Calculations on Ca2Cu2BiSb in P-4m2 (2 + 2 superlattice) with DFT (PBEsol) yield an E_f of -0.6 eV per atom.